With DFT-r2SCAN, we obtain for Ta2V3W (R-3m) (-1% biaxial strain in the (11-20) plane) an out-of-plane strain normal to (11-20) of 0.982 %.